Simulation summary

formula	space group	case	functional	remark	result
bare Si(100), with buckled dimers (p(2×2))	-	C atom (in C4H10AlO; bonded to 3 H and C; one of 2 alike) of reacted AlMe2(OiPr) (split into C4H10AlO (on Si) and CH3 (on Si)), coverage 0.85 per nm²	PBEsol ΔSCF on r²SCAN+rVV10 geometries	not checked against measurements; other products may be lower	core-level C 1s binding-energy shift (relative to C bonded to 3 H and C in gaseous AlMe2(OiPr)) 0.00 eV
SiO₂ on the {0001} faces of 4H-SiC (structural model 4)	-	C atom (bonded to 3 Si at 1.78 to 1.79 Å; 2.1 Å from the defect's centre; 3.1 Å into the 4H-SiC from the interface at the C face (000-1) of 4H-SiC) at a Si vacancy (charge -3; spin moment 1 μB; 3.9 Å into the 4H-SiC from the interface at the C face (000-1) of 4H-SiC) in a stack	HSE06 ΔSCF	atoms' shifts narrowly missed their lab check; one small model of the interface; the mean of any spin-split line	core-level C 1s binding-energy shift (relative to the same atom without the defect) -3.13 eV
α-cristobalite SiO₂(101) slab with single (Q3) silanols at a coverage of 4.9 nm⁻²	-	C atom (in C6H15HfO3; bonded to 2 H, O and C; one of 3 alike) of the adsorbed product of the step O-H* + Hf(OEt)4 → O-Hf(OEt)3* + EtOH, surface coverage 0.61 nm⁻²	HSE06 ΔSCF on r²SCAN+rVV10 geometries	not checked against measurements; the product may have lower forms	core-level C 1s binding-energy shift (relative to C bonded to 2 H, O and C in gaseous Hf(OEt)4) -0.08 eV
(0001) face of beta-Si₃N₄ bearing 6.0 NH₂ and 6.0 NH species per square nanometre	-	C atom (in C6H20N4Ta; bonded to 3 H and N; one of 6 alike) of the adsorbed product of the step N-Ta(NMe2)4* + NH3 → N-Ta(NH2)(NMe2)3* + HNMe2 (earlier: Ta(NMe2)5 binds at N-H and loses NMe2 as HNMe2), surface coverage 0.67 nm⁻²	PBEsol ΔSCF on r²SCAN+rVV10 geometries	not checked against measurements; the product may have lower forms	core-level C 1s binding-energy shift (relative to C bonded to 3 H and N in gaseous Ta(NMe2)5) -0.86 eV
bare Pnma-NiSi(010) (shortest cell edge along b)	-	C atom (bonded to 3 H and Al) of intact adsorbed AlMe2Cl, surface coverage 0.89 nm⁻²	r²SCAN ΔSCF on r²SCAN+rVV10 geometries	not checked against measurements; the thin slab distorts; the surface is metastable, as it has a lower form; at best metastable, as a reacted form is lower	core-level C 1s binding-energy shift (relative to C bonded to 3 H and Al in gaseous AlMe2Cl, after adding the adsorbate-free surface's work function) -1.63 eV; initial-state part of the C 1s shift (relative to C bonded to 3 H and Al in gaseous AlMe2Cl, after adding the adsorbate-free surface's work function) 0.22 eV; final-state (screening) part of the C 1s shift (relative to C bonded to 3 H and Al in gaseous AlMe2Cl, after adding the adsorbate-free surface's work function) -1.85 eV
bare Ru(0001)	-	C atom (in C8H10ORu; bonded to H, 2 C and Ru; one of 5 alike) of reacted RuCpEt(CO)2 (split into C8H10ORu (on Ru) and CO (on Ru)), coverage 0.99 per nm²	PBEsol ΔSCF on r²SCAN+rVV10 geometries	not checked against measurements; other products may be lower; a charge-transfer final state, so the main line may lie higher	core-level C 1s binding-energy shift (relative to C bonded to H, 2 C and Ru in gaseous RuCpEt(CO)2, after adding the adsorbate-free surface's work function) -0.92 eV
amorphous InGaZnO₄ bearing 6.9 OH groups per square nanometer	-	C atom (in a molecule with no bond to the surface; bonded to 3 H and N; one of 2 alike) of intact adsorbed SiMe3(NMe2), surface coverage 0.86 nm⁻²	PBEsol ΔSCF on r²SCAN+rVV10 geometries	not checked against measurements; one small patch, and a learned potential made the glass; the surface is metastable, as it has a lower form	core-level C 1s binding-energy shift (relative to C bonded to 3 H and N in gaseous SiMe3(NMe2)) -0.69 eV
pristine tungsten (110) substrate	-	C atom (in C2H6N; bonded to 3 H and N; one of 2 alike) of the adsorbed product of the step Hf(NMe2)4 → Hf(NMe2)3* + NMe2*, surface coverage 0.88 nm⁻²	PBEsol ΔSCF on r²SCAN+rVV10 geometries	not checked against measurements; the product may have lower forms	core-level C 1s binding-energy shift (relative to C bonded to 3 H and N in gaseous Hf(NMe2)4, after adding the adsorbate-free surface's work function) -0.76 eV
Si2N2O	Cmc21	C on N's site next to a vacancy of O, charge +1, atom: C with 3 Si at 1.67 to 1.77 Å, part of the defect	PBEsol ΔSCF on r²SCAN geometries	such values missed their lab check	core-level C 1s binding-energy shift (relative to C on N's site at charge -1) 2.01 eV
bare GaAs(110) surface	-	C atom (in C2H5Zn; bonded to 2 H, C and Zn) of reacted ZnEt2 (split into C2H5Zn (on As) and C2H5 (on Ga)), surface coverage 0.74 nm⁻²	r²SCAN ΔSCF on r²SCAN+rVV10 geometries	not checked against measurements; other products may be lower	core-level C 1s binding-energy shift (relative to C bonded to 2 H, C and Zn in gaseous ZnEt2) -0.83 eV; initial-state part of the C 1s shift (relative to C bonded to 2 H, C and Zn in gaseous ZnEt2) 1.07 eV; final-state (screening) part of the C 1s shift (relative to C bonded to 2 H, C and Zn in gaseous ZnEt2) -1.90 eV
pristine iridium (111) substrate	-	C atom (in C4H10NSi; bonded to 3 H and C; one of 2 alike) of reacted SiH3(NEt2) (split into C4H10NSi (on Ir) and 3 × H (on Ir)), surface coverage 0.98 nm⁻²	r²SCAN ΔSCF on r²SCAN+rVV10 geometries	not checked against measurements; other products may be lower; the hole is probably overscreened in this small cell; a charge-transfer final state, so the main line may lie higher	core-level C 1s binding-energy shift (relative to C bonded to 3 H and C in gaseous SiH3(NEt2), after adding the adsorbate-free surface's work function) -0.34 eV; final-state (screening) part of the C 1s shift (relative to C bonded to 3 H and C in gaseous SiH3(NEt2), after adding the adsorbate-free surface's work function) -1.47 eV
amorphous Al₂O₃ bearing 7.2 OH groups per square nanometer	-	C atom (bonded to H, C and N; 1.0 Å above the adsorbate-free surface's top heavy atom) of intact adsorbed imidazole, surface coverage 0.90 nm⁻²	r²SCAN ΔSCF on r²SCAN+rVV10 geometries	not checked against measurements; one small patch, and a learned potential made the glass; the surface is metastable, as it has a lower form	core-level C 1s binding-energy shift (relative to C bonded to H, C and N in gaseous imidazole, 1.37 and 1.37 Å from its heavy neighbours) 0.63 eV; initial-state part of the C 1s shift (relative to C bonded to H, C and N in gaseous imidazole, 1.37 and 1.37 Å from its heavy neighbours) 1.56 eV; final-state (screening) part of the C 1s shift (relative to C bonded to H, C and N in gaseous imidazole, 1.37 and 1.37 Å from its heavy neighbours) -0.93 eV
C	Fd-3m	Sb on C's site, charge +1, atom: C with 4 C at 1.51 to 1.57 Å, 2.6 Å from the defect	r²SCAN ΔSCF	such values missed their lab check	core-level C 1s binding-energy shift (relative to the perfect crystal) 1.02 eV; initial-state part of the C 1s shift (relative to the perfect crystal) 1.05 eV; final-state (screening) part of the C 1s shift (relative to the perfect crystal) -0.03 eV
bare NiAl(110) surface	-	C atom (bonded to 2 H and C, and to Ni of the surface; one of 2 alike) of intact adsorbed C2H4, surface coverage 1.08 nm⁻²	RPBE ΔSCF on r²SCAN+rVV10 geometries	not checked against measurements	core-level C 1s binding-energy shift (relative to C bonded to 2 H and C in gaseous C2H4, after adding the adsorbate-free surface's work function) -2.21 eV
hexagonal La₂O₃(0001) hydroxylated to 10.0 OH groups/nm²	-	C atom (in C4H12HfN2; bonded to 3 H and N; one of 4 alike) of the adsorbed product of the step O-H* + O-Hf(NMe2)3* → (O)2Hf(NMe2)2* + HNMe2 (earlier: Hf(NMe2)4 binds at O-H and loses NMe2 as HNMe2), surface coverage 0.83 nm⁻²	r²SCAN ΔSCF on r²SCAN+rVV10 geometries	not checked against measurements; one of several forms of this termination; the surface is metastable, as it has a lower form; the product may have lower forms; a little less sure, as it converged slowly	core-level C 1s binding-energy shift (relative to C bonded to 3 H and N in gaseous Hf(NMe2)4) -1.66 eV; final-state (screening) part of the C 1s shift (relative to C bonded to 3 H and N in gaseous Hf(NMe2)4) -0.73 eV
pristine copper (111) substrate	-	C atom (in C2H5; bonded to 2 H and C, and to 3 Cu of the surface) of reacted ZnEt2 (split into C2H5Zn (on Cu) and C2H5 (on Cu)), surface coverage 0.67 nm⁻²	r²SCAN ΔSCF on r²SCAN+rVV10 geometries	not checked against measurements; other products may be lower	core-level C 1s binding-energy shift (relative to C bonded to 2 H, C and Zn in gaseous ZnEt2, after adding the adsorbate-free surface's work function) -0.94 eV; initial-state part of the C 1s shift (relative to C bonded to 2 H, C and Zn in gaseous ZnEt2, after adding the adsorbate-free surface's work function) 2.12 eV; final-state (screening) part of the C 1s shift (relative to C bonded to 2 H, C and Zn in gaseous ZnEt2, after adding the adsorbate-free surface's work function) -3.06 eV